Calculations on Zr2FeZn3 [P63/mmc] with DFT (PBEsol) yield an average volume per atom of 15.4 Å3/atom.